DFT results

crystal & symmetry & functional & shear modulus [GPa] & Young's modulus E [GPa] \\
\hline
Nb2PS2 & P6_3/mmc, hexagonal & r2SCAN+rVV10 & 44 & 111 \\
MgAs2O6 & P4_2/mnm, tetragonal & r²SCAN & 129 & 320 \\
Ba4P2S & Cc, monoclinic & r2SCAN+rVV10 & 22 & 54 \\
Mg3Pt5B & P-62m & r²SCAN & 53 & 144 \\
NiSeO4 & Cmcm, orthorhombic & r2SCAN+U+rVV10 & 51 & 129 \\
CoCu3Al4 & P4/mmm, tetragonal & r²SCAN & 72 & 186 \\
Ti2Fe2CoGa & P-3m1 & r²SCAN & 135 & 333 \\
Be4AlC2N & P3m1 & r²SCAN & 184 & 424 \\
BaTi9C6O6 & C2/m & r²SCAN & 87 & 219 \\
Mg2CdTeSe2 & Imm2, orthorhombic & r2SCAN+rVV10 & 15 & 41 \\
NaNb9C6S6 & P-31m, trigonal & r²SCAN & 50 & 124 \\
Ag3Co3MnO8 & P2/m & r2SCAN+U+rVV10 & 51 & 135 \\